Simulation summary

compound	symmetry	functional	formation energy [eV per atom]
W3Ge	No. 139	r²SCAN+rVV10	0.12
full-Heusler Fe2TaAl	-	r2SCAN meta-GGA	-0.29
Nb3Te2Br4	No. 12	r²SCAN+D4	-0.90
In4As3P	No. 25	r²SCAN+rVV10	-0.36
Si4O7	No. 15	r2SCAN meta-GGA	-2.75
K2Na4BaSr2O6	P-3m1	r²SCAN+rVV10	-1.94
Ag8WSb7Te16	No. 166	r2SCAN meta-GGA	-0.05
Pt4Ga3Ge4	R3m	r2SCAN meta-GGA	-0.42